DFT results

1. Ga<sub>2</sub>O<sub>3</sub> with an amorphous structure, Ga atom (bonded to 5 O at 1.91 to 2.09 Å), undefected host, quenched structure no. 1: HSE06 on r2SCAN geometries (remark: such values missed their lab check; a learned potential made the glass) nuclear quadrupole coupling constant C_Q of ⁷¹Ga -19.5 MHz
2. amorphous HfO2, reaction Hf-O + HCl → Hf-Cl + H-O of one molecule with one Hf-O bond, at one 2.12 Å bond picked as typical, with the attacked Hf bonded to 6 O, and the leaving O to 4 Hf at angles of 89°, 102° and 137° to the bond, in the product: r2SCAN+rVV10 (remark: a learned potential made the glass; other bonds change too; the molecule falls apart with no barrier) Bader charge on Hf at the site of attack 2.58 e, Bader charge on the leaving O atom -1.36 e, Bader charge of the chlorine from the molecule -0.64 e, Bader charge on the transferred H atom 0.64 e
3. GaN, Si<sub>Ga</sub>–V<sub>N</sub> complex, spin state with total moment 1 μB for defect charge +3 and 0 μB for defect charge +2, metastable form of the defect at charge +2: r2SCAN meta-GGA (remark: one charge is never the lowest (negative U); the pair isn't bound at some charges; one charge would lose its carrier to a band; from an extrapolated curve; such barriers missed their lab check, and real ones can be far lower) non-radiative electron-capture barrier by Marcus theory, starting from charge state +3 0.80 eV, Marcus barrier for valence-band hole capture by the +2 charge state 0.28 eV
4. interstitial O near the interface of amorphous Al2O3 on amorphous InGa3Zn2O8, 0.9 Å into the amorphous InGa3Zn2O8 from interface 2, bonded to 1 Al + 1 In + 1 O at charge +2, bonded to 1 Ga + 1 In + 1 Zn at charge -2: HSE06 hybrid DFT (remark: one site in one model) total spin magnetization in charge state +2 0.00 μ_B, d(O–O), shortest bond of the O atom, q = +2 1.511 angstrom, net atomic charge on the O atom from IAO population analysis, charge state +2 -0.47 e